Simulation summary

Fe3Ge in Pm-3m, transition: Curie | PBE force theorem | Curie-Weiss temperature by the force theorem: 1320 K | magnon bandwidth by the force theorem: 541 meV